{"compound": "Ba2IrC6", "space_group": "Fm-3m", "method": "DFT (PBEsol)", "cell volume per atom [Å^3/atom]": 13}